Calculated properties

r2SCAN predicts that MgHfRuPt [F4̄3m, #216] has a Fermi-level density of states of 0.096 per eV per atom.

r2SCAN gives Sr₅GaSi₂ [I4/mcm, #140] an electron occupation of the 4s subshell per gallium atom of 1.7, a band center ε_4s − E_F of occupied Ga states of -5.52 eV, an electron occupation of the 4p subshell per gallium atom of 3.3, a band center ε_4p − E_F of occupied Ga states of -0.83 eV, an electron occupation of the 3p subshell per silicon atom of 4.0 and a band center ε_3p − E_F of occupied Si states of -1.51 eV.

r2SCAN gives Sc₂Rh₃In [P3̄m1, #164] a spectral width of the hyperbolic regime of 0.00 eV and an interband ε_2 averaged over 800–2500 nm of 50.

r2SCAN predicts that BaMg2Ag2In2 [R-3m] has a R(450 nm) of 52 %, a R(550 nm) of 48 %, a R(633 nm) of 47 % and a R(650 nm) of 50 %.